Computed values

binary-encounter-Bethe (BEB) theory on G0W0 levels//ωB97X-D3(BJ) predicts that gaseous Ta(NtBu)H (name: (tert-butylimido)hydridotantalum) (remark: not checked against measurements; a ground state's spin is unsure; spin-contaminated; lacks the spin-orbit correction) has a peak total electron-impact ionization cross section of 21.1 Å² and an electron energy at the peak of the ionization cross section of 66 eV.
binary-encounter-Bethe (BEB) theory on G0W0 levels//ωB97X-D3(BJ) gives gaseous OsBr4 (name: osmium tetrabromide) (remark: not checked against measurements; a ground state's spin is unsure) a peak total electron-impact ionization cross section of 23.3 Å² and an electron energy at the peak of the ionization cross section of 62 eV.
binary-encounter-Bethe (BEB) theory on Hartree-Fock orbitals with an ωB97M-V threshold gives gaseous SbH2(OtBu) (name: (tert-butoxo)dihydridoantimony) (remark: this method missed its lab check) a peak total electron-impact ionization cross section of 16.8 Å².
binary-encounter-Bethe (BEB) theory on G0W0 levels//ωB97X-D3(BJ) predicts that gaseous HfCpCl (name: chloro(cyclopentadienyl)hafnium) (remark: not checked against measurements; a ground state's spin is unsure; spin-contaminated) has a peak total electron-impact ionization cross section of 21.1 Å² and an electron energy at the peak of the ionization cross section of 66 eV.
binary-encounter-Bethe (BEB) theory on Hartree-Fock orbitals with an ωB97M-V threshold gives gaseous AlCl2(Me-amd) (name: dichloro(N,N'-dimethylacetamidinato)aluminium) (remark: this method missed its lab check) a peak total electron-impact ionization cross section of 21.8 Å².
binary-encounter-Bethe (BEB) theory on G0W0 levels//ωB97X-D3(BJ) gives gaseous SnMe(SiH3) (name: methyl(silyl)tin) (remark: this method missed its lab check) a peak total electron-impact ionization cross section of 13.4 Å².
binary-encounter-Bethe (BEB) theory on G0W0 levels//ωB97X-D3(BJ) gives gaseous BH2(PH3) (name: dihydrido(phosphine)boron) (remark: this method missed its lab check) a peak total electron-impact ionization cross section of 8.35 Å².
binary-encounter-Bethe (BEB) theory on G0W0 levels//ωB97X-D3(BJ) gives gaseous PbF (name: lead monofluoride) (remark: this method missed its lab check; too low, as an outer core shell is left out) a peak total electron-impact ionization cross section of 5.64 Å².
binary-encounter-Bethe (BEB) theory on Hartree-Fock orbitals with an ωB97M-V threshold gives gaseous Zn(GeH3)Cl (name: chloro(germyl)zinc) (remark: this method missed its lab check) a peak total electron-impact ionization cross section of 10.4 Å².
binary-encounter-Bethe (BEB) theory on G0W0 levels//ωB97X-D3(BJ) gives gaseous Hf(NMe2)3(NSi2H6) (name: tris(dimethylamido)(disilylamido)hafnium) (remark: not checked against measurements) a peak total electron-impact ionization cross section of 42.0 Å² and an electron energy at the peak of the ionization cross section of 70 eV.
binary-encounter-Bethe (BEB) theory on Hartree-Fock orbitals with an ωB97M-V threshold predicts that gaseous Ge(NH2)4 (name: tetraaminogermane) (remark: this method missed its lab check) has a peak total electron-impact ionization cross section of 13.4 Å².
binary-encounter-Bethe (BEB) theory on G0W0 levels//ωB97X-D3(BJ) predicts that gaseous SiMe2(NEt2) (name: (diethylamido)dimethylsilicon) (remark: this method missed its lab check) has a peak total electron-impact ionization cross section of 24.7 Å².
binary-encounter-Bethe (BEB) theory on G0W0 levels//ωB97X-D3(BJ) gives gaseous MnCp(CO)2(OH2) (name: aquadicarbonyl(cyclopentadienyl)manganese) (remark: not checked against measurements) a peak total electron-impact ionization cross section of 25.7 Å² and an electron energy at the peak of the ionization cross section of 84 eV.
binary-encounter-Bethe (BEB) theory on G0W0 levels//ωB97X-D3(BJ) predicts that gaseous ZnBr2 (name: zinc dibromide) (remark: this method missed its lab check) has a peak total electron-impact ionization cross section of 11.1 Å².
binary-encounter-Bethe (BEB) theory on Hartree-Fock orbitals with an ωB97M-V threshold predicts that gaseous GeHMeCl2 (name: dichloro(methyl)germane) (remark: this method missed its lab check) has a peak total electron-impact ionization cross section of 12.3 Å².
binary-encounter-Bethe (BEB) theory on G0W0 levels//ωB97X-D3(BJ) gives gaseous AlMe3(thf) (name: trimethyl(tetrahydrofuran)aluminium) (remark: this method missed its lab check) a peak total electron-impact ionization cross section of 25.9 Å².
binary-encounter-Bethe (BEB) theory on G0W0 levels//ωB97X-D3(BJ) predicts that gaseous HfI3 (name: hafnium triiodide) (remark: not checked against measurements) has a peak total electron-impact ionization cross section of 21.3 Å² and an electron energy at the peak of the ionization cross section of 54 eV.
binary-encounter-Bethe (BEB) theory on G0W0 levels//ωB97X-D3(BJ) predicts that gaseous NiCl2(py) (name: dichloro(pyridine)nickel) (remark: not checked against measurements) has a peak total electron-impact ionization cross section of 22.2 Å² and an electron energy at the peak of the ionization cross section of 80 eV.
binary-encounter-Bethe (BEB) theory on Hartree-Fock orbitals with an ωB97M-V threshold gives gaseous BH2(iPr) (name: isopropylborane) (remark: this method missed its lab check) a peak total electron-impact ionization cross section of 10.8 Å².
binary-encounter-Bethe (BEB) theory on Hartree-Fock orbitals with an ωB97M-V threshold gives gaseous TiCl3(dmae) (name: trichloro(2-dimethylaminoethoxo)titanium) (remark: not checked against measurements) a peak total electron-impact ionization cross section of 24.9 Å² and an electron energy at the peak of the ionization cross section of 78 eV.
binary-encounter-Bethe (BEB) theory on G0W0 levels//ωB97X-D3(BJ) predicts that gaseous GeBrI2 (name: bromodiiodogermyl radical) (remark: this method missed its lab check) has a peak total electron-impact ionization cross section of 19.1 Å².
binary-encounter-Bethe (BEB) theory on G0W0 levels//ωB97X-D3(BJ) gives gaseous Fe(CO)3(PH3) (name: tricarbonyl(phosphine)iron) (remark: not checked against measurements; a ground state's spin is unsure) a peak total electron-impact ionization cross section of 18.4 Å² and an electron energy at the peak of the ionization cross section of 88 eV.
binary-encounter-Bethe (BEB) theory on G0W0 levels//ωB97X-D3(BJ) predicts that gaseous CF2Br (name: bromodifluoromethyl radical) (remark: this method missed its lab check) has a peak total electron-impact ionization cross section of 7.71 Å².
binary-encounter-Bethe (BEB) theory on G0W0 levels//ωB97X-D3(BJ) gives gaseous AlF(NH2)2 (name: diamidofluoroaluminium) (remark: this method missed its lab check) a peak total electron-impact ionization cross section of 9.16 Å².